GGA-PBEsol run on Zn4SeSTe2 (No. 39) finished: enthalpy of formation = -0.54 eV atom⁻¹